First-principles data

Crystal	Symmetry	experimental value	Theory	Bulk modulus B0 [GPa]
rhombohedral AuSbTe₂	R3m, #160	-	PET-OMAD-S (machine-learned potential)	65
Ti2HfVGe4Si4	C222	-	PET-MAD-S 1.6 (machine-learned potential)	129
hexagonal tantalum vanadium nitride TaVN₂	P6̄, #174	-	PET-OMat-S (machine-learned potential)	288
monoclinic YSc₃AlGaN₆	C2, #5	-	MACE-MPA-0 (machine-learned potential)	114
monoclinic InGaAl₅PAs₆	Cm, #8	-	PET-OMAD-S (machine-learned potential)	67
fcc iridium	Fm3̄m, #225	bulk modulus = 371 GPa (polycrystal, 298 K)	PBE	351
NbIn3N4	Pm-3m	-	PET-OMAD-S (machine-learned potential)	192
Th4AsP3Te4	I-42m	-	SevenNet-l3i5 (machine-learned potential)	73